monoclinic ZrO2 (space group P21/c), Be on Zr's site, charge -1, spin 1/2, about C1 symmetry, nucleus: Zr with 7 O at 2.03 to 2.29 Å, 4.25 Å from the atom with the most spin
functional: DD-PBE0 on HSE06 geometries
remark: this charge is never the stable one; the isotropic part lacks core polarization
axial hyperfine parameter b of ⁹¹Zr (defined by A∥ = a + 2b): -5.67 MHz

silicon carbide (SiC) (space group F-43m), boron on the silicon site at the undissociated screw dislocation, Burgers vector 1/2⟨110⟩, line along ⟨110⟩, core structure: glide set, reconstructed with a double period, one defect per 12.3 Å of line
functional: dielectric-dependent r2SCAN hybrid on r2SCAN geometries
remark: the same calculation in r2SCAN missed its lab check in Si
defect–dislocation binding energy at midgap E<sub>F</sub>, q = +1 at the core and q = -1 in the bulk, positive for attraction: 1.57 eV

gallium nitride (GaN), lithium–manganese defect pair (Li<sub>Ga</sub>–Mn<sub>Ga</sub>), charge -2, Cs symmetry, local vibrational mode: the 8th highest of 8, in a phonon gap
functional: r2SCAN
kinetic energy distribution (KED) fraction for the Li atom in the defect: 0.32
normalized kinetic energy distribution (KED) weight in the mode for a neighboring N atom 2.13 Å away from the defect's Li: 0.28
mode kinetic energy fraction on the larger contributor of 2 nearby Ga atoms: 0.08
modal KE fraction (nearby Ga, lower value of 2): 0.08
kinetic energy fraction of the mode localized on a Mn atom near the defect: 0.05
polar angle θ of the displacement relative to c (defect Li): 71 °

gallium arsenide (GaAs), selenium–vacancy defect pair (Se<sub>As</sub>–v<sub>Ga</sub>), q = -1, S = 1/2, approximate Cs symmetry
functional: HSE06
remark: probably depends on the cell's size
summed spin population Σρ(As): 0.85 electrons
summed spin population Σρ(Ga): 0.14 electrons
summed spin population Σρ(Se): 0.01 electrons

gaseous nBuOH, name: 1-butanol
functional: binary-encounter-Bethe (BEB) theory on G0W0 levels//ωB97X-D3(BJ)
remark: this method missed its lab check
maximum of the total ionization cross section σ<sub>ion</sub>(E) for electron collisions: 13.7 Å²

ordered Mg<sub>0.125</sub>Zn<sub>0.875</sub>Se (space group F-43m), lanthanum atom occupying a zinc lattice site (La<sub>Zn</sub>), at the 4b lattice site of an ordered alloy, with 4 selenium neighbours averaging 2.47 Å from the site, grown to favour this defect most, with lanthanum at a chemical potential of -3.31 eV and zinc at -0.01 eV, taking the pure elements as zero
functional: r2SCAN with HSE06 band edges + a hydrogenic model with r2SCAN's band mass
remark: not converged with the cell's size; not checked against measurements
formation energy (charge 0, Fermi level at VBM): 2.64 eV

amorphous In-Ga oxide (In:Ga = 1:1), O atom (bonded to 1 In and 2 Ga; 3.45 Å from the defect) at an O vacancy holding two H (charge 0; as two H on metals; the missing O was bonded to 2 In and 2 Ga; nearest metals Ga at 2.2 Å, Ga at 2.2 Å, In at 2.3 Å, In at 2.8 Å and In at 3.4 Å)
functional: LAK on r2SCAN geometries
remark: such values missed their lab check; a learned potential made the glass
¹⁷O quadrupole coupling constant (C_Q): 5.09 MHz

monoclinic HfO2 (space group P21/c), Nb on Hf's site next to Sr on Hf's site, charge -2, spin 1/2, about C1 symmetry, nucleus: Hf with 7 O at 2.05 to 2.24 Å, 3.39 Å from the atom with the most spin
functional: HSE06
remark: hardly checked against measurements for such a metal; the isotropic part lacks core polarization
smallest-magnitude principal value of the ¹⁷⁷Hf hyperfine tensor: 14.8 MHz
hafnium-177 hyperfine interaction tensor eigenvalue with the middle absolute value: 15.3 MHz
largest-magnitude principal value of the ¹⁷⁷Hf hyperfine tensor: 16.0 MHz